Simulation summary

## KLiMgO2 (C2/m), (110) surface, 9.5 Å film
GGA-PBEsol results
surface energy: 1.19 J/m2

## molybdenum boride Mo3B2 (No. 127)
TM results
density of states within about 0.4 eV of the Fermi level: 0.517 states/eV per atom

## ZrNi2Si2 (I4/mmm), Ga substituting for Ni, 1 in 10
r²SCAN results
density of states within about 0.4 eV of the Fermi level: 0.452 states/eV per atom

## Bi2Sb4STe8 (Cm), sheet, 1 layer
r²SCAN+D3(BJ) results
cleavage energy: 0.31 J/m2

## CsCl-type RhGa (1 1 0) surface, thickness t = 4.2 Å
WC results
work function: 4.71 eV

## rubidium gold silicide RbAu3Si (No. 160)
r²SCAN results
lattice constant a: 6.811 Å
lattice constant c: 8.753 Å
density: 9.978 g/cm³
mean distance to the nearest neighbour: 2.631 Å
mean distance from Si to its 6 nearest neighbours: 2.527 Å

## BeAg2Cl4 (I-42m)
GGA-PBEsol results
mean electronic relative permittivity: 3.305
long-wavelength refractive index (mean over directions): 1.818
birefringence (extraordinary less ordinary index): -0.025

## GaMoO4F (No. 129)
HSEsol results
calculated smallest direct gap: 4.516 eV

## intermetallic YScRuAg (No. 99)
optB88-vdW results
remark: doubtful: it includes the strain energy of another functional's geometry
formation energy: -0.52 eV/atom

## copper tantalum oxide CuTaO3 (No. 12), vanadium-for-Ta substitution (site 1 of 2), doped with 12.5% vanadium
HSE results
lattice constant a: 9.516 Å
lattice constant b: 8.497 Å
lattice constant c: 6.871 Å
mean distance from the doped site to its 6 nearest neighbours: 1.922 Å
change in volume per atom: -1.740 %

## Bi2SSeI2, Cl-for-I substitution (site 2 of 2) in a sheet, 1 out of 12
BLYP results
remark: doubtful
ionization potential: 5.81 eV

## Fe3In (P63/mmc), (10-10) surface, 9.3 Å film
r²SCAN results
calculated band gap: 0.00 eV